At the level of a mean-field microkinetic model on optB88-vdW//rev-vdW-DF2 (worse than guessing on published processes), thermally driven ALD of Ru on Ru(101̄1) with ruthenium 2,4-pentanedionate, Ru(C5H7O2)3, followed by HCOOH (doses: 10 Pa for 2 s then 100 Pa for 10 s, with 5 s purges, acac: acetylacetonate) (remark: this model missed its lab check; the precursor already loosens a ligand as it lands; the model has no sink for the precursor's carbon, so any that stays limits growth; no growth of Ru, with solid C favoured; that may be false, as this functional puts deposition too far uphill) shows a net Ru growth per cycle (100 °C) of 0.00 atoms/nm² and a net Ru growth per cycle (200 °C) of 0.00 atoms/nm².